Computed values

Calculations on SiO2 (P6_322, #182) (+0.8% uniaxial strain along [0001]) with Vashishta (force field) yield a lowest Γ-point phonon frequency excluding acoustic modes (imaginary reported as negative) of -89.37 cm-1. Calculations on rock-salt ZnSe (+2% biaxial strain in the (001) plane) with HSE03 yield a DOS within ~0.2 eV of EF of 0.201 states/eV per atom, a Fermi-surface average of vF of 3.971 10⁵ m/s, an elastic strain energy of 5.826 meV atom⁻¹ and a half-trace of the in-plane stress tensor (compression negative) of 2.304 GPa. Calculations on YSeF (P6_3mc, #186) (on the lattice of BiSeF) with r2SCAN yield a lowest Γ-point phonon frequency excluding acoustic modes (imaginary reported as negative) of 42.13 cm-1, an average high-frequency dielectric constant of 4.422, a static refractive index n(0) averaged over directions of 2.103 and a birefringence (ne − no) of -0.085. With r2SCAN, we obtain for Mo5Ta3 (Im-3m, #229) a density ρ of 12.91 g cm⁻³, a mean nearest-neighbour (NN) spacing of 2.775 Å, a cell parameter a of 6.408 Å and a mean bond length between the Ta site and its 8 nearest neighbours of 2.775 Å.